First-principles data

Crystal & Space group & System & Method & Remark & Result \\
\hline
Ti2CoPd2Si4 & P-3m1 & uniaxial [11-20] strain of -0.8% & r2SCAN meta-GGA & - & electronic density of states near the Fermi level (within about 0.2 eV) 0.570 states/eV per atom; strain energy Es 0.336 meV atom⁻¹; longitudinal stress in uniaxial tension (+) or compression (−) -1.014 GPa \\
Sc5Bi4Se & I4/m & - & SOGGA & - & electronic density of states near the Fermi level (within about 0.2 eV) 0.334 states/eV per atom \\
CaCuSb2 & P4/nmm & - & OFR2 & - & electronic density of states near the Fermi level (within about 0.2 eV) 0.440 states/eV per atom \\
BaIn & P-1 & - & DFT (PBEsol) & - & electronic density of states near the Fermi level (within about 0.2 eV) 0.655 states/eV per atom; polycrystalline shear modulus in the Voigt-Reuss-Hill approximation 8.19 GPa; E_Hill 21.70 GPa; Poisson's ratio (Voigt–Reuss–Hill average) 0.325; longitudinal wave speed cL in a polycrystal 2.334 km s⁻¹; polycrystalline shear wave velocity 1.188 km s⁻¹ \\
LaAgGa2Al & I-4m2 & - & PBEsol+D3 & - & electronic density of states near the Fermi level (within about 0.2 eV) 0.241 states/eV per atom \\
Ru7Mo3 & P-6m2 & - & r2SCAN meta-GGA & - & electronic density of states near the Fermi level (within about 0.2 eV) 0.887 states/eV per atom \\
TiGe2 & I4/mmm & - & r2SCAN+SOC & - & electronic density of states near the Fermi level (within about 0.2 eV) 0.869 states/eV per atom; ⟨vF⟩ 4.535 10⁵ m/s \\
Ba3Pd2Cd2 & Immm & - & DFT-LDA & - & electronic density of states near the Fermi level (within about 0.2 eV) 0.550 states/eV per atom \\
HfTaNbN3 & P3m1 & lattice fixed to that of VTaNbN3 & DFT-LDA & - & electronic density of states near the Fermi level (within about 0.2 eV) 0.351 states/eV per atom \\
V2GaO6 & C2/m & - & PBEsol+SOC & - & electronic density of states near the Fermi level (within about 0.2 eV) 0.423 states/eV per atom; largest atomic spin magnetic moment 0.497 Bohr magnetons; magnitude of the largest atomic orbital magnetic moment 0.009 Bohr magnetons \\
NiAg3 & I4/mmm & - & PBEsol+SOC & doubtful: the average over energy may be far from the value at the Fermi level itself, and can even change the other way & electronic density of states near the Fermi level (within about 0.2 eV) 0.540 states/eV per atom \\
ZrFeBC & P4/nmm & - & MS2 & not the ground state & electronic density of states near the Fermi level (within about 0.2 eV) 0.297 states/eV per atom; degree of spin polarisation around EF -30.76 %; largest atomic spin magnetic moment 1.521 Bohr magnetons \\
Hf3S5Te & P3m1 & +3.6% biaxial strain in the (0001) plane & vdW-DF-cx & - & electronic density of states near the Fermi level (within about 0.2 eV) 0.207 states/eV per atom \\
Mo3C2 & P4/mbm & - & r2SCAN+rVV10 & - & electronic density of states near the Fermi level (within about 0.2 eV) 0.615 states/eV per atom \\
Ni2Cu4Al & R3m & - & r2SCAN meta-GGA & - & electronic density of states near the Fermi level (within about 0.2 eV) 0.600 states/eV per atom; largest atomic spin magnetic moment 0.472 Bohr magnetons \\
Nb5Cu & P4/mmm & - & HSE06 hybrid DFT & - & electronic density of states near the Fermi level (within about 0.2 eV) 0.834 states/eV per atom \\
rutile VO2 & - & - & SCAN & - & electronic density of states near the Fermi level (within about 0.2 eV) 0.451 states/eV per atom; degree of spin polarisation around EF 100 %; largest atomic spin magnetic moment 1.114 Bohr magnetons \\
Ag3GaTe4 & I-42m & - & DFT (PBEsol) & - & electronic density of states near the Fermi level (within about 0.2 eV) 0.620 states/eV per atom; polycrystalline shear modulus in the Voigt-Reuss-Hill approximation 7.62 GPa; E_Hill 21.77 GPa; C11 55.04 GPa; C12 48.86 GPa; C13 48.03 GPa \\
RhNi7 & Fm-3m & - & r2SCAN-L & - & electronic density of states near the Fermi level (within about 0.2 eV) 1.409 states/eV per atom; degree of spin polarisation around EF -70.98 %; largest atomic spin magnetic moment 0.803 Bohr magnetons \\
Zr3Fe2Co & P4/mmm & - & DFT (PBEsol) & - & electronic density of states near the Fermi level (within about 0.2 eV) 0.741 states/eV per atom; degree of spin polarisation around EF 34.70 %; largest atomic spin magnetic moment 0.495 Bohr magnetons; magnetocrystalline anisotropy energy (positive for an easy axis) 0.001 meV atom⁻¹; magnetocrystalline anisotropy energy density (positive for an easy axis) 0.008 MJ/m³; orbital magnetic moment μL of the most magnetic species 0.009 Bohr magnetons \\
Sr2In6Pb & P-3m1 & - & HSEsol & - & electronic density of states near the Fermi level (within about 0.2 eV) 0.403 states/eV per atom \\
Hf4C2AsS & P-6m2 & uniaxial [0001] strain of -1% & r2SCAN meta-GGA & - & electronic density of states near the Fermi level (within about 0.2 eV) 0.333 states/eV per atom; strain energy Es 1.294 meV atom⁻¹; longitudinal stress in uniaxial tension (+) or compression (−) -2.879 GPa \\
Ga3Ge2 & R-3m & - & r2SCAN meta-GGA & - & electronic density of states near the Fermi level (within about 0.2 eV) 0.360 states/eV per atom \\
Ta4InC2As & P-6m2 & - & WC & - & electronic density of states near the Fermi level (within about 0.2 eV) 0.384 states/eV per atom \\
Ta2WCo5 & Pmmm & at 12 GPa & rMS-RPBEl & - & electronic density of states near the Fermi level (within about 0.2 eV) 0.818 states/eV per atom \\
NiCoPd3Al & P-6m2 & lattice fixed to that of NiAuPd3Al & LDA+SOC & - & electronic density of states near the Fermi level (within about 0.2 eV) 1.254 states/eV per atom; largest atomic spin magnetic moment 1.908 Bohr magnetons; magnitude of the largest atomic orbital magnetic moment 0.155 Bohr magnetons \\
In3Te2S2 & C2/m & - & DFT (PBEsol) & - & electronic density of states near the Fermi level (within about 0.2 eV) 0.245 states/eV per atom \\
TiZrBi & P4/nmm & - & HSE06 hybrid DFT & - & electronic density of states near the Fermi level (within about 0.2 eV) 0.860 states/eV per atom \\
Nb2Si2CGe3 & Cmm2 & on the lattice of Pb2Si2CGe3 & r2SCAN+rVV10 & - & electronic density of states near the Fermi level (within about 0.2 eV) 0.766 states/eV per atom \\
Co3N & P6322 & -1% biaxial strain in the (11-20) plane & DFT (PBEsol) & - & electronic density of states near the Fermi level (within about 0.2 eV) 1.201 states/eV per atom; degree of spin polarisation around EF -41.07 %; largest atomic spin magnetic moment 0.825 Bohr magnetons; strain energy Es 2.237 meV atom⁻¹; average of the two in-plane principal stresses (tension taken as positive) -3.989 GPa \\
Ti4TaC5 & I4/m & - & HSEsol+SOC & - & electronic density of states near the Fermi level (within about 0.2 eV) 0.153 states/eV per atom \\
Mg5Zr3 & I4/mmm & biaxially strained by -1.5% in the (001) plane & r2SCAN meta-GGA & - & electronic density of states near the Fermi level (within about 0.2 eV) 0.931 states/eV per atom; strain energy Es 1.671 meV atom⁻¹; average of the two in-plane principal stresses (tension taken as positive) -0.815 GPa \\